[a search for surface states (r²SCAN+rVV10)] Cu2Ga2Te3Se [C2] (remark: may differ on a face or cut of like energy): calculated extension of empty surface states into the gap from the conduction band edge = 0.00 eV, calculated band gap narrowing due to occupied surface states = 0.00 eV, calculated total extent of surface states into the band gap = 0.00 eV
[r²SCAN+D4] Bi2AsSe2 [C2/m]: density = 7.72 g/cm3, formation energy with respect to competing phases = 18 meV atom⁻¹
[r²SCAN+rVV10] Mg2SnGeN4 [Pc], (1 0 0) slab: surface formation energy = 2.0 J m-2
[r²SCAN] Ta2Fe7 [Fmmm], (001) surface: electron work function = 4.7 eV
[r²SCAN] MoNi2Ir [Pnma]: magnetic moment = 0.0 μ_B/atom
[r²SCAN] filled skutterudite SrRu4Sb12: compression modulus = 101 GPa
[r²SCAN] AgAsO3 [C2/c]: compression modulus = 49 GPa
[r²SCAN+rVV10] intermetallic Gd2ZnBi4 [P-4m2]: maximum atomic magnetic moment μ_max = 7.13 Bohr magnetons, magnetisation μ_0M = 0.00 T, spin polarization ratio at the Fermi energy (absolute value) = 0.00 %, lowest energy among non-FM spin configurations, referenced to FM = -12 meV per magnetic atom
[an optimally tuned hybrid (PBE-based)] Ba3V4O13 [C2/c]: tuned short-range exact-exchange admixture = 22.5 %, WF spread Ω for the orbital used to tune the hybrid = 1.11 Å²
[r²SCAN] intermetallic WNi8 [I4/mmm]: maximum atomic magnetic moment μ_max = 0.32 Bohr magnetons, magnetisation μ_0M = 0.19 T, spin polarization ratio at the Fermi energy (absolute value) = 54 %, lowest energy among non-FM spin configurations, referenced to FM = 7 meV per magnetic atom
[r²SCAN] strontium nickel germanide (Sr2Ni9Ge) [Cmmm]: formation energy = -0.1 eV per atom
[r²SCAN] iron silicide (Fe3Si2) [R-3m], (02-21) slab: electron work function = 4.7 eV
[r²SCAN] calcium zinc tin arsenide (CaZn7Sn8As16) [I-4], (1 0 2) slab: surface formation energy = 0.7 J m-2
[HSE06+D3] rubidium tin oxide (Rb2Sn2O3) [R-3m]: magnetic moment = 0.0 μ_B/atom
[r²SCAN+rVV10] calcium copper oxide (CaCu2O3) [Pmmn]: shear modulus = 29 GPa, elastic modulus (E) = 78 GPa
[r²SCAN] CuHg2InSe4 [Pmn21]: formation energy = -0.4 eV per atom